DFT results

With one-shot HSE06 on r2SCAN+rVV10 orbitals and geometries, we obtain for a substrate-free ZrO$_2$ film 2 cation layers thick, cut parallel to the (001) plane of the monoclinic P21/c crystal (adsorbate density 2 H$_2$O/27 Å² on each face) (remark: not checked against measurements; sensitive to the arrangement of H; the k-mesh can miss a band edge) an average ionization potential of the two surfaces of 7.30 eV, an EA (average of both surfaces) of 1.65 eV and a computed bandgap energy (counting any surface states) of 5.64 eV.